Simulation summary

hydroxylated α-cristobalite SiO₂(101) (single silanols, 4.9 OH/nm²), band of the skeletal bend at CH bonded to two C and Ru (mixed with the antisymmetric Ru-C stretch of CH bonded to two C and Ru; the higher in wavenumber of 2 such; one mode per cell) at the reacting site after the step Ru(chd)(CO)3 → Ru(chd)(CO)2* + CO (chd = 1,3-cyclohexadiene), in-plane cell area of 1.6 nm² by rev-vdW-DF2 (remark: not checked against measurements; the product may have lower forms) => IR band intensity per simulation cell (electric field along the surface normal) 0.2 km/mol